compound  space group  case  functional  remark  result  lab value
Mg3V2O8  #166  -  LDA+U  -  computed band gap 3.7 eV  Mg3V2O8 (Cmce): optical gap = 3.85 eV (fundamental absorption boundary, optical absorption)
CuAg3Cd2I8  #5  -  HSE06  -  formation energy from the elements -0.6 eV atom⁻¹  -
Ca4Zn4AsP3H4  Cm  -  PBEsol  -  computed band gap 0.7 eV  -
PtSnNb2S8  Pm  -  HSE06  -  density of states N(E) averaged over approximately EF ± 0.4 eV 0.236 states/eV per atom  -
MoPt5Cu4  #123  -  EAM (force field)  -  elastic tensor component C44 76.82 GPa; Poisson's ratio from the Hill-averaged bulk and shear moduli 0.383; polycrystalline longitudinal sound velocity 3.984 km/s; isotropic aggregate VS 1.737 km/s; θD from elastic constants 245.9 K  -
Pb2CdSe3  #164  (10-10) surface plane, 10.9 Å film  vdW-DF-C09  -  ionization energy 4.9 eV  -
TiNb2Mo2Co  I4/mmm  -  HSE06  -  density of states N(E) averaged over approximately EF ± 0.4 eV 0.608 states/eV per atom  -
Co6NiSi7  #12  neutral Co vacancy (V_Co) (site 2 of 3), 28-atom cell, from the pure elements  PET-OMat-S (machine-learned potential)  -  defect formation enthalpy ΔHf 0.6 eV  -
BaSr3Zr2S4Te4  #38  -  r2SCAN  doubtful: the gap is so narrow that the bands may be inverted  CBM effective mass 0.28 m₀  -
CaMg2Zn9  #12  neutral Zn vacancy (V_Zn) (site 2 of 3), 36-atom cell  HSE06  -  density of states N(E) averaged over approximately EF ± 0.4 eV 0.246 states/eV per atom  -
HfTiN  #12  (001) surface plane, 14.5 Å film  r2SCAN  -  density of states N(E) averaged over approximately EF ± 0.2 eV 0.748 states/eV per atom  -
KAlTe2  #15  -  HSE06  -  formation energy from the elements -0.9 eV atom⁻¹  -
Rh3In3Ga  #166  Ag atom occupying an In lattice site (Ag_In), 8.33% Ag  WC  -  density of states N(E) averaged over approximately EF ± 0.4 eV 0.485 states/eV per atom  -
BaVSn2F8  P-1  -  r2SCAN  -  computed band gap 0.6 eV  -
Au4Ag7Sb  #12  -  mTASK  -  density of states N(E) averaged over approximately EF ± 0.4 eV 0.226 states/eV per atom  -
BaIn3Bi2  #12  (110) surface plane, 10.6 Å film  r2SCAN  -  density of states N(E) averaged over approximately EF ± 0.2 eV 0.356 states/eV per atom  -
CaTiF6  C2/m  -  r2SCAN  -  formation energy from the elements -3.9 eV atom⁻¹  -
SrSiS3  #221  -  HSE06  -  density of states N(E) averaged over approximately EF ± 0.4 eV 0.274 states/eV per atom  -
BaSr2Ca4  #156  (11-20) surface plane, 8.0 Å film  r2SCAN  -  E_surf 0.4 J/m^2  -
YAgS2  C2  (100) surface, 10.0 Å film  r2SCAN  -  computed direct band gap 2.227 eV  -
titanite-type CaAlSiO4F  -  Sb atom occupying a Si lattice site (Sb_Si), 1 in 4  MVS  -  net spin magnetic moment per cell 0.998 Bohr magnetons; largest local magnetic moment (spin contribution) 0.249 Bohr magnetons  -
Pt4NiAg  #123  -  BEEF-vdW  doubtful: it includes the strain energy of another functional's geometry  formation energy from the elements 0.0 eV atom⁻¹  -
TaNb4  #87  (001) surface plane, 9.8 Å film  HSE12s  -  computed band gap 0.0 eV  -
SrPdRuGe2  #119  neutral Ru vacancy (V_Ru), 25-atom cell, from the pure elements  SCAN  doubtful: it includes the strain energy of another functional's geometry  defect formation enthalpy ΔHf 1.0 eV  -
Ta2Nb9  C2/m  (001) surface, 12.4 Å film  PET-OMat-S (machine-learned potential)  -  E_surf 2.4 J/m^2  -
Hf2Zr3S7Se3  -  Sn atom occupying a Hf lattice site (Sn_Hf) (next to 2 S and 4 Se) in a sheet, 1 in 4  HSE06  -  ionization energy 6.7 eV  -
Ag3Zn3In  #176  (0001) surface plane, 11.6 Å film  MACE-MPA-0 (machine-learned potential)  -  E_surf 0.6 J/m^2  -
6H-ZnS  P63mc  -  revPBE0  -  computed max. energy gap near EF 4.219 eV; computed E_gap (HOMO-LUMO) 4.219 eV  band gap = 3.84 eV (6H)
CdHg3S3Se  #38  -  MS2  -  computed band gap 0.0 eV  -
Zr4NbC4  #87  -  PET-OMat-S (machine-learned potential)  -  bulk modulus 183 GPa  -
Ga4Al2N3P3  #3  -  PBEsol  -  a-axis length 4.971 Å; unit-cell parameter b 4.934 Å; cell length c 7.827 Å  -
Ga7As2Sb5  #119  neutral Ga vacancy (V_Ga) (site 3 of 4), 28-atom cell, from the pure elements  SG4  doubtful: it includes the strain energy of another functional's geometry  defect formation enthalpy ΔHf 2.5 eV  -